Formula  Space group  Case  Theory  Remark  Calculated VBM–CBM gap [eV]  measured
CdCl2-type NiCl₂  R3̄m, #166  at 3 GPa  PBE+D3(BJ)  -  0.89  NiCl2 (R-3m) at ambient pressure: band gap 4.7 eV
ordered GeS₀.₅Se₀.₅  -  2D form  HSEsol  -  1.47  -
ZnSiN₂  R3m, #160  -1.6% biaxial strain in the (0001) plane  PBE0@PBE  -  2.84  -
WMoSe₂Te₂  Imm2, #44  +1% uniaxial strain along [001]  PBE  -  0.61  -
Cu₃PS₄  P2₁, #4  -  HSE06+D3(BJ)  -  0.00  -
Ga₂AlP₃  P3m1, #156  -  PBE0@PBE  -  2.82  -
Hf₂TiSiO₈  Cmm2, #35  +2% biaxial strain in the (100) plane  PBE  -  2.22  -
Mg₂Cd₂Te₃Se  C2, #5  -1% biaxial strain in the (001) plane  HSE06@PBE  -  2.20  -
InVC₂  R3m, #160  +3% biaxial strain in the (11-20) plane  rSCAN  -  0.53  -
cristobalite-type BAsO4  I-4  +3% biaxial strain in the (110) plane, other dimensions held  HSE06@PBE  -  6.38  -
RhPt  R3̄m, #166  +0.8% biaxial strain in the (0001) plane  r²SCAN  -  0.00  -
CdSiCS  P3m1, #156  -  GW (G₀W₀@PBEsol)  -  1.45  -
HfO₂  P3̄m1, #164  -  HSE06  -  6.16  HfO2 (monoclinic, P21/c): band gap 5.7 eV
CoCu₃  Pm3̄m, #221  -  r²SCAN  -  0.00  -
TiCoCl₆  R3, #146  -  rVV10  doubtful  0.55  -
RbCl  Pm-3m  +1.2% uniaxial strain along [110]  RPBE  -  4.78  unstrained RbCl (rocksalt, Fm-3m): band gap 8.2 eV (80 K, direct, Γ15(3/2)-Γ1 interband threshold, optical absorption)